First-principles data

r2SCAN with half a core hole predicts that an O atom (neighbours Zn at 1.97 Å (which has 4 O), In at 2.13 Å (5 O), In at 2.19 Å (5 O), In at 2.22 Å (5 O)) in a-InGaZnO (In:Ga:Zn = 2:1:1) (defect-free, quenched sample 1, 1 eV broadening, energy scale calibrated to ZnO's measured peak) (remark: not checked against measurements; a learned potential made the glass) has a σ_peak (O K-edge absorption, 1st of 2 peaks) of 1.20 Mb and a cross section at the 2nd of 2 maxima in the O K-edge NEXAFS of 1.32 Mb.
r2SCAN+rVV10 predicts that the reaction [C4H9O3P]H* + MoO2Cl2 → [C4H9O3P]MoOCl2(OH)* at a full inhibitor layer of butylphosphonic acid (bound by BuPO3H2 → PC4H10O3* + ½ H2; 5.6 per nm²) on clean TiN(100) surface (1.78 nm² cell) has a QTAIM charge of the reacting H atom at the transition state of 0.61 e and a QTAIM charge of the reacting Mo atom at the transition state of 2.25 e.
r2SCAN+rVV10 gives wz-GaN (stress-free) an average volume per cation of 22.61 Å3, a c/a axial ratio of 1.629 and a mean wurtzite u value of 0.3767.
PBEsol on rescaled r2SCAN geometries gives a freestanding 0.7-nm-thick (10-10)-oriented thin film of elemental ruthenium (P63/mmc, #194) (6 atomic layers, both faces Ru-terminated and cut 0.78 Å above the next layer) (remark: not checked against measurements) a per-atom excess energy E_exc vs. bulk (0 K) of 0.802 eV/atom and an energy relative to bulk, normalised to the nominal surface area (T = 0 K) of 3.38 J/m².